{"compound": "cubic Sr2TiSnO6", "space_group": "Fm-3m, #225", "system": "(110) biaxial strain, ε = +0.5%", "method": "PBE", "volume [Å³ per atom]": 13.1}
{"compound": "rhombohedral ZnCdGeSiO6", "space_group": "R3, #146", "system": "+3% axial strain in the [0001] direction", "method": "r2SCAN", "volume [Å³ per atom]": 10.4}